Calculated properties

Q: What does r2SCAN meta-GGA give for the (112) surface of YNiRh2B in P4/mmm (no spin)?
A: The specific surface energy is 2.3 J/m².

Task: estimate the r2SCAN meta-GGA result for the (10-12) surface plane of Mg₄Sb₂O₉ in P-3c1.
Answer: specific surface energy 1.4 J/m²

Task: estimate the the RPA on parting layers (on PBEsol's orbitals, with r2SCAN+rVV10's spacing and relaxation) result for ZnH₄P₂O₄ in Pmma.
Answer: exfoliation energy in the random phase approximation 12.1 meV/Å^2

Q: What does r2SCAN+rVV10 give for ordered Hg₀.₅Cd₀.₅Se in I-42d?
A: The bulk modulus K is 54 GPa.

Task: estimate the r2SCAN meta-GGA result for AlCsTe₃ in P2₁/c.
Answer: volume 42 Å^3/atom

Q: What does r2SCAN meta-GGA give for Sc4HfN5 in I4/m (no spin)?
A: The E_f is -2.2 eV per atom.

Task: estimate the r2SCAN meta-GGA result for the (201) surface plane of Sc₇MnY₈O₂₄ in P-1.
Answer: ionization potential 5.0 eV

Q: What does a learned potential, on slabs that it relaxed and DFT didn't give for Ba₂SiSe₂S₂ in P2₁/m?
A: The Wulff-averaged surface energy from slabs optimized by a machine learning interatomic potential without DFT relaxation is 0.42 J/m², the relative area of the predominant {hkl} family on the equilibrium crystal shape (ECS), from MLIP-optimized slabs without DFT reoptimization is 36 %, the flatness of the equilibrium crystal shape from slabs relaxed with a machine-learning potential rather than DFT is 1.19, the equilibrium morphology elongation (slabs optimised with an ML potential, not with DFT) is 1.04 and the Wulff particle sphericity Ψ (surface slabs relaxed by a machine-learning force field, not DFT) is 0.87.

Q: What does r2SCAN meta-GGA give for CaSiH in R-3m?
A: The volume is 18 Å^3/atom.

Q: What does r2SCAN+rVV10 give for HfSbTe in Immm?
A: The minimum site-exchange energy of two unlike atoms is 0.74 eV.

Task: estimate the r2SCAN meta-GGA result for Pd3Tl in Pm-3m.
Answer: bulk modulus K 148 GPa

Task: estimate the r2SCAN meta-GGA result for CrNi₃Te₄ in P-43m.
Answer: net magnetization 0.0 Bohr magnetons per atom

Q: What does r2SCAN meta-GGA give for Ni2Ir in Cmcm?
A: The maximum on-site magnetic moment is 0.80 μB, the saturation magnetisation μ_0M_s is 0.64 T, the absolute value of the spin polarization at EF is 37 % and the FM stabilisation energy against the most favourable competing order is 4 meV per magnetic atom.

Task: estimate the r2SCAN meta-GGA result for the (20-3) surface plane of Cu₃Pd₄ in C2/m.
Answer: specific surface energy 1.6 J/m²

Task: estimate the r2SCAN meta-GGA result for InGd₃ in Pm-3m.
Answer: minimum site-exchange energy of two unlike atoms 1.63 eV

Q: What does r2SCAN+rVV10 give for Sc₃BO₆ in Pnma?
A: The computed band gap is 4.8 eV.

Q: What does r2SCAN meta-GGA give for Bi₅Rh₃Ce₂ in Cmc2₁?
A: The E_f is -0.5 eV per atom.

Task: estimate the r2SCAN meta-GGA result for SnCdSbAs in Cc.
Answer: volumetric mass density 5.63 g cm⁻³, decomposition energy (negative if stable) 11 meV/atom, cohesive energy per atom 2.57 eV per atom and electronic DOS g(EF) 0.00 per eV per atom

Task: estimate the r2SCAN meta-GGA result for the (111) surface of YSc5Pd6 in P4/mmm.
Answer: specific surface energy 1.3 J/m²

Task: estimate the r2SCAN meta-GGA result for Mn₂WP₁₂ in C2/c.
Answer: volumetric mass density 5.10 g cm⁻³, decomposition energy (negative if stable) 7 meV/atom and cohesive energy per atom 4.00 eV per atom

Task: estimate the a search for surface states (r2SCAN+rVV10) result for GaYBa₂Te₅ in Cmc2₁.
Answer: computed intrusion of empty surface bands into the bulk gap 0.00 eV, computed extent of occupied surface states into the band gap 0.59 eV and computed part of the energy gap Eg taken up by surface states 0.59 eV

Q: What does r2SCAN meta-GGA give for Rh₅Zr₂Si₃ in Cmc2₁?
A: The E_f is -1.0 eV per atom.

Task: estimate the r2SCAN+rVV10 result for a neutral Al vacancy in InAlSb2 in P-4m2 (Al-rich).
Answer: defect formation enthalpy ΔHf 2.8 eV

Task: estimate the r2SCAN+rVV10 result for Pb3TiO6 in C2/m.
Answer: volume 13 Å^3/atom

Q: What does r2SCAN meta-GGA give for the (112) surface plane of MoNb₂ in I4/mmm?
A: The work function Φ is 3.8 eV.

Q: What does HSE06 hybrid DFT give for PrRbO₂ in R-3m (remark: 4f levels left out)?
A: The computed band gap is 4.8 eV.

Q: What does r2SCAN meta-GGA give for Ru₅Nb₂Si₃ in Cmc2₁?
A: The E_f is -0.6 eV per atom.

Task: estimate the r2SCAN meta-GGA result for the (100) surface plane of zircon-type VLuO₄.
Answer: E_vac − E_CBM (semilocal DFT) 4.67 eV and semilocal ionisation potential IP = E_vac − EV 8.10 eV

Q: What does r2SCAN meta-GGA give for the (311) surface plane of InNi₂O₄ in Fd-3m?
A: The E_ads(H) from r2SCAN is -1.605 eV, the ΔE_ads(CO) at the r²SCAN level is -1.07 eV and the r²SCAN adsorption energy difference ΔE_H − ΔE_CO is -0.53 eV.

Q: What does r2SCAN+U+rVV10 give for Ni₂LaSbO₆ in P-1?
A: The computed band gap is 1.9 eV.

Task: estimate the r2SCAN meta-GGA result for the (110) surface plane of Cr₂Al₃Y₃O₁₂ in Ia-3d.
Answer: ionization potential 5.0 eV

Q: What does r2SCAN+rVV10 give for UPr₄N₅ in I4/m (remark: 4f moments left out)?
A: The net magnetization is 0.0 Bohr magnetons per atom.